compound	symmetry	functional	formation enthalpy [eV per atom]	experiment
Cs2KSb2Cl9	P-3m1	r2SCAN+rVV10	-1.7	-
Al2Si2O7	C2/m	r2SCAN	-3.1	Al2Si2O7 (metakaolinite): formation enthalpy -792.7 kcal/mol (298 K)
RbCu2(SO4)2(OH)·H2O	Cm	r2SCAN	-1.3	-
LaBi3O4Br4	Amm2	r2SCAN+rVV10	-1.8	-
Ca7CrZr4O16	Cm	r2SCAN	-3.4	-
ZrSn2Se4	Pbam	r2SCAN+rVV10	-0.9	-
Cd4Te2SeS	I-42m	r2SCAN+rVV10	-0.6	-
KCu4As2	R-3m	r2SCAN	-0.2	-
Y7In3N2	Cmmm	r2SCAN+rVV10	-1.1	-
Na2ReO3	C2/m	r2SCAN	-1.7	-
Hf7Zr(CN2)16	C2	r2SCANh	-0.6	-
Co21B6Sb2	Fm-3m	r2SCAN	-0.1	-
Rb2TaNiSe4	C2/c	r2SCAN+rVV10	-1.1	-
W11Mo5	Pm	BEEF-vdW	0.0	-
FeCo6	R-3	r2SCAN	0.0	-
Fe2Ga5	P4/mbm	r2SCAN	0.0	-